Calculated properties

Zn3Ta2O8 (space group C2/c, No. 15)
functional: r²SCAN
lattice thermal conductivity κa at room temperature from r2SCAN BTE calculations: 6.33 W/mK
lattice contribution to the thermal conductivity along b at room temperature (Boltzmann transport, r2SCAN meta-GGA): 5.40 W/mK
lattice thermal conductivity along the c axis at room temperature (BTE, r2SCAN): 5.66 W/mK
r2SCAN BTE mean free path Λ50 at 50% thermal conductivity accumulation at room temperature: 98.8 nm
Tr(κL)/3 of the isotopically pure material at room temperature (BTE, r2SCAN functional): 5.64 W/mK
four-phonon (4ph) share of scattering among the phonons responsible for heat transport at room temperature from the Peierls–Boltzmann equation in r2SCAN: 6.6 %

SrZrO3 (strontium zirconium oxide) (space group Pnma, No. 62), gap: HSE06, wavelength: 589, thickness: 500
functional: r2SCAN with independent particles and HSE06's gap, at long wavelengths
static refractive index in the independent-particle approximation: 1.982
static birefringence Δn (IPA): 0.010

In2TeO6 (indium tellurate) (space group P321, No. 150)
functional: HSE06
calculated Eg^dir: 3.09 eV
calculated band gap with SOC: 3.09 eV

MnTiO3 (space group R3c)
functional: Boltzmann equation in r2SCAN+U
remark: without scattering by spins
κL,max/κL,min at room temperature from the r²SCAN+U phonon BTE: 1.03
κ_lat along the lowest-conductivity axis (T = 300 K, BTE, r²SCAN+U): 7.41 W/mK
average lattice thermal conductivity at room temperature (r2SCAN+U): 7.54 W/mK

CuNi2SeO6 (space group P1)
functional: r2SCAN+U
enthalpy of formation: -0.92 eV atom⁻¹

CeAs (cerium monoarsenide) (space group Fm-3m, No. 225)
functional: r²SCAN
enthalpy of formation: -1.75 eV atom⁻¹
measured: formation enthalpy -68.9 kcal/mol (NaCl structure)

Ca2LaTaO6 (space group Pc, No. 7)
functional: HSE06
enthalpy of formation: -3.26 eV atom⁻¹

Mg2HgZn2Se5 (space group I-4m2, No. 119)
functional: HSE06
calculated Eg: 1.85 eV

CuFe2V3O12 (space group P-1, No. 2)
functional: r2SCAN+U
theoretical density: 3.70 g/cm³
energy above the lowest-energy combination of other phases: 66 meV/atom

cubic antiperovskite Mn3InN
functional: r²SCAN
theoretical density: 7.09 g/cm³
energy above the lowest-energy combination of other phases: -16 meV/atom
cohesive energy of the solid: 3.71 eV atom⁻¹
DOS at EF: 0.52 per eV per atom

LaRuSi3 (space group I4mm, No. 107)
functional: r²SCAN
average volume per atom: 18.1 Å3/atom

ScMoO4 (space group Pbcn)
functional: r2SCAN+U
magnetic moment per atom: 0.00 Bohr magnetons per atom